Computed values

With rVV10, we obtain for a two-dimensional crystal of O₃PdSe (C2/m, monoclinic) (2-layer slab) an ionization energy of 5.05 eV.
Calculations on BaZnAl3 (I-4m2) with r2SCAN+SOC yield a theoretical bandgap energy of 0.00 eV.